Calculated properties

Q: What does RPBE give for the (101̄0) facet of MnCoAs₂ [No. 164] (slab: large)?
A: The adsorption energy of H by RPBE is -0.21 eV, the adsorption energy of S by RPBE is -0.43 eV and the adsorption energy of H less that of S by RPBE is 0.22 eV.

Q: What does RPBE give for the (001) facet of Cu₂As [No. 129] (slab: large)?
A: The adsorption energy of H by RPBE is 0.31 eV, the adsorption energy of CO by RPBE is -0.58 eV and the adsorption energy of H less that of CO by RPBE is 0.88 eV.

Task: estimate the RPBE result for the (100) facet of AlNbMoO₆ [No. 65].
Answer: adsorption energy of H by RPBE -0.37 eV

Q: What does RPBE give for the (010) facet of Mo₂ReAsTe₃ [No. 2] (slab: large)?
A: The adsorption energy of H by RPBE is -0.23 eV, the adsorption energy of Cl by RPBE is -0.69 eV and the adsorption energy of H less that of Cl by RPBE is 0.45 eV.

Task: estimate the RPBE result for the (010) facet of MgRhCuCdSb₂ [No. 9].
Answer: adsorption energy of H by RPBE -0.21 eV

Q: What does RPBE give for MoAlSi [P3212]?
A: The adsorption energy of H by RPBE is -0.39 eV, the adsorption energy of N by RPBE is -0.88 eV and the adsorption energy of H less that of N by RPBE is 0.49 eV.

Q: What does RPBE give for the (010) facet of Y₄RhSe₃ [No. 65]?
A: The adsorption energy of H by RPBE is -0.66 eV, the adsorption energy of NH by RPBE is -0.69 eV and the adsorption energy of H less that of NH by RPBE is 0.02 eV.

Q: What does RPBE give for the (101̄4) facet of TiWC₂ [No. 166]?
A: The adsorption energy of H by RPBE is 0.09 eV.

Q: What does RPBE give for the (110) facet of TaMnSi₄ [No. 123] (slab: large)?
A: The adsorption energy of H by RPBE is -0.23 eV.

Q: What does RPBE give for the (100) surface of Ni3Rh2AgGa4Bi [P4/nmm] (slab: large)?
A: The adsorption energy of H by RPBE is -0.13 eV.

Task: estimate the RPBE result for the (001) facet of Zr₃H₅ [No. 12].
Answer: adsorption energy of H by RPBE -0.69 eV, adsorption energy of N by RPBE -1.58 eV and adsorption energy of H less that of N by RPBE 0.89 eV

Q: What does RPBE give for the (110) facet of Ni₂Cu₃Al₃ [No. 224]?
A: The adsorption energy of H by RPBE is -0.23 eV.